DFT results

| compound | case | theory | remark | shortest bond length Al-Al [Å] | longest bond length Al-Al [Å] | bond length Al-Cl (to the adsorbate) [Å] |
|---|---|---|---|---|---|---|
| pristine Al(111) | surface Al atom (bonded to 6 Al, and to Cl of the adsorbate; 0.4 Å above the adsorbate-free surface's top heavy atom) beside intact adsorbed MoO2Cl2, at a coverage of 0.91/nm² | r²SCAN+rVV10 | partly dissociated, with a bond stretched by over 18%; at best metastable, as a reacted form is lower | 2.81 | 2.91 | 2.39 |